Computed values

Compound & Space group & System & Theory & Remark & Result \\
\hline
Li2O & Pnma & Au substituting for Li (4-fold site), 1 in 32 & r²SCAN & - & ΔE$_{sub}$ 4.29 eV \\
Ni5In & Cmmm & (100) surface, 5.5 Å film & AM05 & - & net spin moment 0.33 μB/atom \\
AuAgCu$_{2}$ & Pmmm, #47 & (110)-oriented surface, 6.6 Å film & r²SCAN & - & mean distance to the closest neighbouring atom 2.647 Å; film thickness (nucleus to nucleus) 4.533 Å; minimum interatomic distance 2.616 Å \\
Ti2V3C4 & C2/m & Cr substituting for V (5-fold site), 1 in 9 & HISS & - & DOS within ~0.4 eV of E$_{F}$ 0.256 states/eV per atom \\
A15 Nb$_{3}$Ge & Pm-3n, #223 & Mn incorporated on the Nb sublattice, 1 in 24 & r²SCAN & - & a-axis length 5.134 Å; average bond length at the dopant site (14 nearest neighbors) 2.983 Å; lattice volume change on a per-atom basis -0.719 % \\
MgHfZrPd & P4mm, #99 & - & PBEsol & - & DOS within ~0.2 eV of E$_{F}$ 0.564 states/eV per atom; average Fermi velocity 4.587 10⁵ m/s; G$_{VRH}$ 45.38 GPa; VRH Young's modulus 117.2 GPa; second-order elastic constant C$_{11}$ 162.5 GPa; second-order elastic constant C$_{12}$ 65.77 GPa \\
CaInGaF$_{6}$ & P312, #149 & neutral Li in an interstitial position, 27-atom cell, from the pure elements & r²SCAN+rVV10 & - & E$_{form}$ -1.55 eV \\
AgCd$_{2}$AlSe$_{4}$ & I-42m, #121 & (100)-oriented surface, 15.0 Å film & LDA & doubtful: it includes the strain energy of another functional's geometry & surface energy 0.67 J/m² \\
ScVPd$_{14}$ & P4/mmm, #123 & neutral Pd vacancy defect (site 3 of 5), 32-atom cell, from the pure elements & PET-OMat-S (machine-learned potential) & - & E$_{form}$ 1.48 eV \\
Fe$_{2}$CoNi$_{2}$ & R-3m, #166 & (0001)-oriented surface, 10.1 Å film & r²SCAN & - & surface energy 1.89 J/m² \\
HfTi3C2As2 & P3m1 & (11-20) surface, 8.0 Å film & HSE06 & - & electron work function 4.22 eV \\
RbNa5As2 & Immm & (010) surface, 4.5 Å film & HSE06 & - & surface energy 0.27 J/m² \\
Sr$_{2}$MgSn & Fm-3m, #225 & - & PBEsol & - & incompressibility 29 GPa \\
MgTi$_{2}$Ga$_{2}$ & P4/mbm, #127 & (100)-oriented surface, 10.4 Å film & r²SCAN & - & electron work function 3.76 eV \\
Al5N3O3 & Pmm2 & F substituting for O (2-fold site), 1 in 12 & AM05 & doubtful: it includes the strain energy of another functional's geometry & ΔE$_{sub}$ 1.36 eV \\
Cs$_{3}$PdH$_{5}$ & P4/mbm, #127 & neutral Cu in an interstitial position, 36-atom cell & PBEsol & doubtful: the moment doesn't fit the electron count, so bands are partly filled on this k-mesh & total spin magnetic moment of the cell 0.852 μB; highest spin moment of any atom 0.094 μB \\
Be$_{12}$Nb & I4/mmm, #139 & neutral Be on the Nb site, 52-atom cell, Nb-rich & r²SCAN+D3(BJ)+SOC & - & E$_{form}$ 3.87 eV \\
Ti$_{2}$MoFe & P4/mmm, #123 & (110)-oriented surface, 4.3 Å film & r²SCAN & - & electron work function 4.13 eV \\
SrIrZn$_{2}$ & R3m, #160 & Y incorporated on the Sr sublattice, 1 in 8 & r²SCAN+SOC & - & DOS within ~0.4 eV of E$_{F}$ 0.465 states/eV per atom \\
Sr2CoReO6 (010) surface & P2_1/c, monoclinic & 5.5 Å film & r²SCAN+rVV10 & not the ground state & net spin moment 0.40 μB/atom \\
PdPtIn2F12 & C2/m & - & SG4 & doubtful: the gap is so narrow that the bands may be crossed or inverted & theoretical E$_{gap}$ 0.09 eV \\
Y5Ag & P4/mmm & - & r²SCAN & - & second-order elastic constant C$_{33}$ 58.79 GPa; second-order elastic constant C$_{44}$ 28.92 GPa; Poisson's ratio from the Hill-averaged bulk and shear moduli 0.297; v$_{L}$ (polycrystal) 3.720 km s⁻¹; transverse wave speed c$_{T}$ in a polycrystalline solid 1.999 km s⁻¹; Debye temperature Θ$_{D}$ from the average sound velocity 213.2 K \\
ScNiP & Pnma, #62 & - & PBEsol+DMFT & - & maximum dynamically screened moment of a d shell in the paramagnetic state 0.000 μB; largest instantaneous d-electron local moment 0.978 μB; quasi-particle mass in units of the bare band mass 1.107 \\
V3Te & Pm-3n & Se substituting for Te, 1 in 8 & MS-B86bl & doubtful: it includes the strain energy of another functional's geometry & ΔE$_{sub}$ 0.05 eV \\
Fe$_{3}$Co$_{5}$ & P3m1, #156 & (11-20)-oriented surface, 4.9 Å film & r²SCAN & - & surface energy 2.19 J/m² \\
VNbMo$_{2}$O$_{10}$ & P4mm, #99 & neutral H in an interstitial position, 28-atom cell & PBEsol & - & DOS within ~0.4 eV of E$_{F}$ 0.209 states/eV per atom; spin polarisation near the Fermi level -1.16 %; total spin magnetic moment of the cell 1.229 μB; highest spin moment of any atom 0.503 μB \\
ZnCdGaNO$_{2}$ & P2$_{1}$, #4 & - & PBEsol & - & cell volume per atom 12.9 Å^3/atom \\
KNaLi$_{2}$Ti$_{2}$Cr$_{2}$Se$_{8}$ & C2/m, #12 & - & r²SCAN & - & density ρ 4.489 g/cc; mean distance to the closest neighbouring atom 2.656 Å; a-axis length 13.12 Å; b 7.562 Å; unit-cell parameter c 8.053 Å; β (conventional cell) 122.8 deg \\
Nb4AlGeC2 & P-6m2 & - & r²SCAN+D3(BJ)-ATM & - & DOS within ~0.4 eV of E$_{F}$ 0.394 states/eV per atom \\
Mg3Sc2Au2Zn & P-4m2 & - & MS-B86bl & - & DOS within ~0.4 eV of E$_{F}$ 0.482 states/eV per atom \\
Mg2Pb2SnS5 & R3m & - & r²SCAN+rVV10+SOC & - & direction-averaged hole mass m$_{h}$ (harmonic mean) 0.276 m₀ \\
CdZn$_{3}$Sn$_{2}$O$_{8}$ & R-3m, #166 & neutral Sn vacancy defect, 28-atom cell & HSE06 & - & total spin magnetic moment of the cell 4 μB; highest spin moment of any atom 0.835 μB \\